DFT results

At the PBEsol ΔSCF on r²SCAN+rVV10 geometries level, a surface Al atom (bonded to 4 O, and to O of the adsorbate; 1.6 Å below the adsorbate-free surface's top heavy atom) beside intact adsorbed EtOH on hydroxylated α-Al2O3(0001) surface with 5.1 terminal and 5.1 bridging OH groups per nm² (at a coverage of 0.73/nm²) (remark: a bond of the surface opens) shows a core-level Al 2p3/2 binding-energy shift (relative to the substrate's own line) of 0.76 eV.